Computed values

## CHCHC* fragmentation step giving CHC* + CH* on an Mo(321) slab
rev-vdW-DF2 results
remark: this method missed its lab check
activation barrier from the adsorbed reactant: 0.89 eV

## reaction Ru(PhEt)(chd)* → Ru(cyclo[C(CHCH3)CHCHCHCHCH])(chd)* + H* on Ru(0001) precovered with 3.8 NH per nm², 1.59 nm² cell, PhEt: ethylbenzene, chd: 1,3-cyclohexadiene
rev-vdW-DF2 results
remark: this method missed its lab check on clean surfaces' barriers
activation barrier from the adsorbed reactant: 0.41 eV
energy of the transition state less that on the clean surface, both relative to the gas: 0.76 eV

## reaction Rh(acac)(CO)2* → Rh(acac)(CO)* + CO* on Rh(111) precovered with 23.5 B per nm², 1.57 nm² cell, acac: acetylacetonate
r²SCAN+rVV10//rev-vdW-DF2 results
remark: the same calculation in rev-vdW-DF2 missed its lab check on clean surfaces' barriers; the surface itself rearranges; the layer has a lower arrangement that the search missed; the search may have missed a lower arrangement of the layer; only an estimate, as no saddle converged; the slab's lower magnetic state isn't used
activation barrier from the adsorbed reactant: 1.15 eV

## SiIN(CH₃)₂(ads) → SiN(CH₃)₂(ads) + I(ads) on Si-terminated tetragonal MoSi₂(112)
r²SCAN+rVV10//rev-vdW-DF2 results
remark: the same calculation in rev-vdW-DF2 missed its lab check
activation barrier from the adsorbed reactant: 0.19 eV

## loss of hydrogen to the surface, cyclo[CH(SiH₃)CHCHCHCH]* → cyclo[CH(SiH₂)CHCHCHCH]* + H*, on Si-terminated C54-TiSi₂(111)
rev-vdW-DF2 results
remark: this method missed its lab check
activation barrier from the adsorbed reactant: 0.11 eV
energy of the transition state relative to the gas-phase reactant: -0.54 eV

## CH₃C(O)CC(CH₃)O* → CH₃C(O)CC(CH₂)O* + H* on Ir(211)
optB88-vdW//rev-vdW-DF2 results
remark: the same calculation in rev-vdW-DF2 missed its lab check; the barrier may be too low, as DFT didn't follow the whole path
activation barrier from the adsorbed reactant: 0.89 eV

## the reaction SiI3OC(CH3)(CHC(CH3)(O))* → SiI2OC(CH3)(CHC(CH3)(O))* + I* on Si-terminated MnP-type RhSi(011) (axes b < a < c)
RPBE//rev-vdW-DF2 results
remark: a lower, chelated state may have been missed
activation barrier from the adsorbed reactant: 0.32 eV

## reaction AlH3(N(CH3)3)* → AlH3* + N(CH3)3* on Al-terminated θ-CuAl2(001) precovered with 15.7 Al per nm², slab area 1.46 × 10⁻¹⁴ cm² per cell
optB88-vdW//rev-vdW-DF2 results
remark: the same calculation in rev-vdW-DF2 missed its lab check on clean surfaces' barriers; the barrier may be too high, as the path starts above the reactants' lowest state; only an estimate, as no saddle converged
activation barrier from the adsorbed reactant: 0.87 eV
energy of the transition state relative to the gas-phase reactant: -0.25 eV
energy of the transition state less that on the clean surface, both relative to the gas: 0.67 eV

## the reaction SiHOC(CH3)(CHC(CH3)(O))* → acac* + SiH* on Co(0001), acac: acetylacetonate
rev-vdW-DF2 results
remark: this method missed its lab check
activation barrier from the adsorbed reactant: 0.67 eV